Task: estimate the r2SCAN result for Cd3Se2Te in No. 156 (-1.5% biaxial strain in the (0001) plane).
Answer: volume per atom 30.4 Å^3/atom

Q: What does optB88-vdW give for AgPtZn2 in No. 123 (remark: doubtful)?
A: The Fermi velocity averaged over the Fermi surface is 9.252 10⁵ m/s.

Q: What does optB88-vdW give for C2Ge2Nb3Sn in No. 25?
A: The D(E) averaged from about 0.2 eV below to about 0.2 eV above EF is 0.617 states/eV per atom.

Task: estimate the rMS-RPBEl result for Pd3PtSn4 in No. 6.
Answer: E_f -0.59 eV per atom

Task: estimate the PET-OMat-S (machine-learned potential) result for IrV7 in No. 139.
Answer: isotropic shear modulus μ (Hill approximation) 66.38 GPa, E_VRH 179.6 GPa, elastic modulus C11 285.7 GPa, elastic modulus C12 186.0 GPa, elastic modulus C13 139.6 GPa and elastic modulus C33 328.7 GPa

Q: What does PBEsol give for NbRuNiAl in P4mm?
A: The E_f is -0.42 eV per atom.

Task: estimate the SOGGA result for SiTiZn2 in No. 123 (+1% biaxial strain in the (001) plane).
Answer: D(E) averaged from about 0.2 eV below to about 0.2 eV above EF 0.295 states/eV per atom, Fermi velocity averaged over the Fermi surface 6.380 10⁵ m/s, strain-induced change in total energy 2.166 meV per atom and mean in-plane normal stress in the tension-positive convention 2.764 GPa

Task: estimate the HSE06 result for Hf2ZrIn3 in Cmmm.
Answer: E_f -0.30 eV per atom